Calculated properties

1. MgCd3Te4 (P-43m), Ag on Mg's site: the study of a defect (r2SCAN+rVV10, along one configuration coordinate) width of the defect's emission band at half its height, at 300 K 0.23 eV, defect's Huang-Rhys factor 13.2
2. monticellite (CaMgSiO4) (Pnma), substitutional I on the O site: the study of a defect in HSE06 (with r2SCAN's lattice and size correction) defect's donor level by HSE06, below the conduction-band bottom 1.41 eV, defect's acceptor level by HSE06, above the valence-band top 5.25 eV, defect's deepest level by HSE06, from the nearer band edge 1.41 eV
3. Mn3WO6 (R3): r2SCAN density 6.53 g/cm³, energy above competing phases 19 meV/atom, cohesive energy 5.60 eV/atom
4. Gd3WO6(BO3) (P63): r2SCAN bulk modulus 134 GPa
5. matlockite-type NdOCl(001) surface, slab: large: the study of adsorption in HSE06+D4 (starting from r2SCAN+rVV10's structures) adsorption energy of H2O by HSE06+D4 -0.79 eV
6. Ti4Ga2AlGe5 (I-4m2), neutral Ti vacancy, Ti-rich: r2SCAN defect formation energy 2.56 eV
7. Eu3InO (Pm-3m): r2SCAN, with faces that a learned potential relaxed and DFT didn't formation energy of a 5 nm particle, from slabs that a learned potential relaxed and DFT didn't -1.370 eV per atom
8. W3Mo(110) surface (Fm-3m): RPBE adsorption energy of whole H2O in RPBE -0.35 eV